DFT results

When SrGaAsO in P6$_{3}$mc is calculated with DFT (r2SCAN), the density is 4.97 g/cm^3, the E$_{compound}$ − E$_{competing}$ phases is -87 meV per atom and the cohesive energy of the solid is 4.39 eV/atom.
When SmRh$_{2}$Zn$_{3}$ in P6/mmm is calculated with r²SCAN+rVV10, the K$_{0}$ is 133 GPa.